DFT results

monoclinic rhodium arsenide (RhAs₄) in P2₁/c, monoclinic | r2SCAN | real relative permittivity (n² − k²) at 633 nm 12 | imaginary permittivity ε″ at 633 nm 14